Computed values

Mn3O5 (P-1, No. 2) was studied in r2SCAN+U, where its compression modulus equals 160 GPa.